[PET-OMat-S (machine-learned potential)] tetragonal intermetallic FeCo2Cu in P4/mmm: formation energy per atom = 0.1 eV per atom
[PBE] YMnNi in Pnma: volume per atom = 18 Å^3/atom
[rigid-ion Morse (force field)] trigonal Mg2ZnO3 (magnesium zinc oxide) in P-3m1, -3% [0001] uniaxial strain: volume per atom = 9 Å^3/atom
[LDA] trigonal HfTi5N6 (hafnium titanium nitride) in P-31m: DOS within ~0.4 eV of EF = 0.485 states/eV per atom